formula; space group; method; remark; hole mass (harmonic mean over directions) [m_e]
ordered Cd0.5Mg0.5Al0.5Ga1.5O4; R3m; DFT-PBEsol; doubtful; 1.118
ordered Ge1.5Sn0.5SiN4; Pm; DFT-PBEsol; doubtful; 1.792